Calculated properties

hybrid DFT (HSE06) gives the (100) surface of Zr2Sn (Pnma) (5.9 Å film) a work function of 3.83 eV. DFT (r2SCAN) gives a Mn-on-Pd substitution (Mn_Pd) (site 2 of 2) in Ni3Ti-type TiPd₃ (1 out of 36) a lattice constant a of 5.513 Å, a lattice constant c of 9.003 Å, a mean distance from the doped site to its 12 nearest neighbours of 2.759 Å and a change in volume per atom of 0.188 %. HISS predicts that Y₂Rh₂Zn (100) (Immm) (10.2 Å thin film) (remark: doubtful: it includes the strain energy of another functional's geometry) has a surface energy of 1.43 J/m2. DFT (r2SCAN) predicts that Ga substituting for Sn (14-fold site) in Nb4Sn3 (I4/mmm) (1 in 15) (remark: doubtful) has a substitution energy of -0.21 eV. r²SCAN+D3(BJ)-ATM predicts that an Au-on-Pd substitution (Au_Pd) in Cs₂PdSb₂ (C2/c) (1 out of 6) has a net spin moment of the cell of 0.917 μB and a largest spin moment on one atom of 0.064 μB. MS0 gives a Bi-on-Mn substitution (Bi_Mn) in Ge₂MnTe₄ (R3̄m) (1 out of 4) a density of states within about 0.4 eV of the Fermi level of 0.392 states/eV per atom, a spin polarisation near the Fermi level of 39.93 %, a net spin moment of the cell of 10.39 μB and a largest spin moment on one atom of 3.933 μB. hybrid DFT (HSE06) predicts that a Be-on-B substitution (Be_B) (site 2 of 2) in Ba₅B₄O₁₀F₂ (C2/c) (1 out of 8) has a lattice constant a of 20.83 Å, a lattice constant b of 7.100 Å, a lattice constant c of 8.671 Å and a change in volume per atom of 0.432 %. hybrid DFT (HSE06) gives Sc₈In₂Ga₂ON₁₁ (Cm) a computed gap between filled and empty levels of 0.000 eV.